{"compound": "MgSc2Zn intermetallic", "space_group": "P4/mmm, tetragonal", "system": "(110) slab, 4.7 Å thick", "method": "r2SCAN", "E_surf [J/m²]": 1.25}
{"compound": "LaPt4Zn2Al intermetallic", "space_group": "R-3m, rhombohedral", "system": "(10-10) slab, 4.9 Å thick", "method": "r2SCAN", "E_surf [J/m²]": 1.37}